Ca4Ir in I41/amd, (101) facet, outermost layer Ca, subsurface Ca and 2 Ca
functional: r²SCAN
surface energy: 0.43 J/m2

LaSe2 in P4/nmm
functional: r2SCAN+rVV10
energy of formation: -2.01 eV/atom

silver tetrafluoroaurate (AgAuF4) in I4/mcm, excess electron self-trapped as a small polaron
functional: r²SCAN
trapping energy: 0.30 eV
level below conduction band: 0.76 eV
distortion energy: 0.46 eV
hopping barrier: 0.18 eV

Ca4Ru6O19 in I23, neutral vacancy on the calcium sublattice, Ca-rich limit
functional: r²SCAN
unrelaxed formation energy: 9.67 eV

RhTe6I3 in R-3c, selenium-for-iodine substitution, in equilibrium with the host's decomposition products
functional: r2SCAN+rVV10 with HSE06 band edges
remark: further charges may be stable
formation energy with Fermi level in mid gap: 0.36 eV

Zn3P2S8 in P-4n2, iron-for-zinc substitution, 4h site at (0, 0.5, 0.02)
functional: HSE
transition level above valence band (+1/0): 0.30 eV
transition level below conduction band (+1/0): 3.15 eV
transition level above valence band (0/-1): 2.82 eV
transition level below conduction band (0/-1): 0.64 eV
transition level above valence band (-1/-3): 3.45 eV
transition level below conduction band (-1/-3): 0.00 eV

C2H10As2N2O4 in C2/c, fluorine-for-oxygen substitution, at (0.16, 0.5, 0.52), Wyckoff 8f, μ_i from equilibrium with the crystal's decomposition phases
functional: r2SCAN+rVV10 with HSE06 band edges
formation energy with Fermi level at valence band top (charge +1): -0.95 eV
formation energy with Fermi level at valence band top (charge 0): 1.43 eV
formation energy with Fermi level at valence band top (charge -1): 4.83 eV

HgCdSeS in R3m, vacancy on the sulfur sublattice, at the chemical potential limit most favorable to the defect
functional: r2SCAN+rVV10 with HSE06 band edges
remark: further charges may be stable
formation energy with Fermi level in mid gap: 1.29 eV